Calculated properties

With r²SCAN+D3(BJ)-ATM, we obtain for H1 I2 Rb1 (space group I4/mcm) a mean electronic relative permittivity of 3.262, a long-wavelength refractive index (mean over directions) of 1.806 and a birefringence (extraordinary less ordinary index) of -0.251.